## Na3Li7S5 (Cm)
r2SCAN+rVV10 results
density: 1.85 g/cm³
energy above competing phases: 21 meV/atom
cohesive energy: 3.44 eV/atom

## SrYPt2 (Cmcm)
PBE results
density: 9.47 g/cm³
cohesive energy: 5.18 eV/atom
states at Fermi level: 0.52 per eV per atom

## FeF2 (Cm, no. 8)
PBE results
density: 3.77 g/cm³
energy above competing phases: 132 meV/atom
cohesive energy: 4.23 eV/atom
expt.: FeF2 (P42/mnm): cohesive energy = 4.29 eV per atom (heats of formation); FeF2 (rutile, P42/mnm): density = 4.28 g/cm³

## CN2S2Cl2 (P21/m, no. 11)
r2SCAN+D4 results
density: 2.12 g/cm³
energy above competing phases: 231 meV/atom

## SnGa2BaSe6 (P1, no. 1)
r2SCAN+rVV10 results
density: 5.22 g/cm³
energy above competing phases: 25 meV/atom
cohesive energy: 3.80 eV/atom
expt.: SnGa2BaSe6 (trigonal, R3): density = 5.253 g/cm³ (153 K, calculated from X-ray cell)

## ThGeTe (I4/mmm, no. 139)
r2SCAN results
density: 8.71 g/cm³
cohesive energy: 5.16 eV/atom
states at Fermi level: 0.20 per eV per atom
expt.: ThGeTe (tetragonal): density = 8.97 g/cm³ (powder, X-ray density)

## CoWP2 (P63/mmc, no. 194)
r2SCAN results
density: 9.68 g/cm³
energy above competing phases: -33 meV/atom
cohesive energy: 5.37 eV/atom
states at Fermi level: 0.47 per eV per atom

## SnCaK2Te4 (I-42m, no. 121)
r2SCAN+rVV10 results
density: 4.42 g/cm³
energy above competing phases: 31 meV/atom
cohesive energy: 3.27 eV/atom

## CrCsF3 (I4/mcm, no. 140)
r2SCAN results
density: 4.76 g/cm³
energy above competing phases: 65 meV/atom
cohesive energy: 4.24 eV/atom

## Cd3AsAt3 (Pmm2, no. 25)
r2SCAN+rVV10 results
density: 6.50 g/cm³
energy above competing phases: 7 meV/atom

## SiS2-type BeI2
r2SCAN+rVV10 results
density: 4.28 g/cm³
energy above competing phases: 13 meV/atom
cohesive energy: 2.90 eV/atom
expt.: density = 4.325 g/cm³ (orthorhombic, 298 K); BeI2 (phase not stated): cohesive energy = 2.52 eV per atom (heats of formation)

## Pa2UGe (P4/mmm)
r2SCAN results
density: 14.73 g/cm³
energy above competing phases: 41 meV/atom
cohesive energy: 5.81 eV/atom
states at Fermi level: 1.17 per eV per atom

## SrAl2O7B2 (R32, no. 155)
r2SCAN+rVV10 results
density: 2.75 g/cm³
energy above competing phases: 60 meV/atom
cohesive energy: 6.58 eV/atom

## Ta5N6 (P-62m, no. 189)
r2SCAN results
density: 12.12 g/cm³
energy above competing phases: 328 meV/atom
cohesive energy: 7.23 eV/atom
states at Fermi level: 0.23 per eV per atom

## SrOHI (Pnma, no. 62)
r2SCAN+rVV10 results
density: 4.43 g/cm³
energy above competing phases: -77 meV/atom
cohesive energy: 4.21 eV/atom

## GaLaOSe2 (Pca21, no. 29)
r2SCAN results
density: 5.76 g/cm³
energy above competing phases: -12 meV/atom
cohesive energy: 4.99 eV/atom